DFT results

crystal  symmetry  functional  result
CrMnAlC  P-3m1  r²SCAN  ⟨V_Bader⟩(Cr) 11.6 Å³; ⟨V_Bader⟩(Mn) 11.1 Å³; ⟨V_Bader⟩(Al) 12.4 Å³; ⟨V_Bader⟩(C) 9.1 Å³
RhCu2  Cm  r²SCAN  ⟨V_Bader⟩(Rh) 14.9 Å³; ⟨V_Bader⟩(Cu) 11.2 Å³
SrMgCr2O8  P-3m1  r²SCAN  ⟨V_Bader⟩(Sr) 17.1 Å³; ⟨V_Bader⟩(Mg) 4.6 Å³; ⟨V_Bader⟩(Cr) 7.1 Å³; ⟨V_Bader⟩(O) 16.7 Å³
Hf4MnIr2  R-3m  r²SCAN  ⟨V_Bader⟩(Hf) 14.3 Å³; ⟨V_Bader⟩(Mn) 15.3 Å³; ⟨V_Bader⟩(Ir) 29.1 Å³
BaNi3Zn2  P6/mmm  r²SCAN  ⟨V_Bader⟩(Ba) 23.0 Å³; ⟨V_Bader⟩(Ni) 15.5 Å³; ⟨V_Bader⟩(Zn) 13.9 Å³
La2RhPt3Sb4  P-4m2  r²SCAN  ⟨V_Bader⟩(La) 22.9 Å³; ⟨V_Bader⟩(Rh) 21.0 Å³; ⟨V_Bader⟩(Pt) 24.5 Å³; ⟨V_Bader⟩(Sb) 21.9 Å³
Sc6PdSi2  P-62m  r²SCAN  ⟨V_Bader⟩(Sc) 13.4 Å³; ⟨V_Bader⟩(Pd) 36.4 Å³; ⟨V_Bader⟩(Si) 33.9 Å³
Ni8Ir2Ga  C2/m  r²SCAN  ⟨V_Bader⟩(Ni) 10.5 Å³; ⟨V_Bader⟩(Ir) 15.5 Å³; ⟨V_Bader⟩(Ga) 11.3 Å³